First-principles data

Calculations on rock-salt barium monotelluride (+1.5% uniaxial strain parallel to [110]) with WC yield a mh* (harmonic average over directions) of 0.371 m_0.